When ordered AlP0.5As0.5 (R3m, rhombohedral) is calculated with HSEsol, the calculated band gap is 2.0 eV.

We ran DFT (PBE) on ordered SnS0.5Se0.5 (R-3m, rhombohedral) (0.5 GPa) and found that its calculated band gap is 0.0 eV.